With HSE06, we obtain for BaCaIN (R3m) a computed VBM–CBM gap of 2.6 eV. Calculations on TlF-I (P4/nmm) with HSE06 yield a computed VBM–CBM gap of 2.5 eV. With r2SCAN+rVV10, we obtain for Cl2KTl (P4/mmm) a computed VBM–CBM gap of 3.9 eV. Calculations on TlAlO2 (Fd-3m) with G0W0 with spin-orbit coupling yield a computed VBM–CBM gap of 3.3 eV.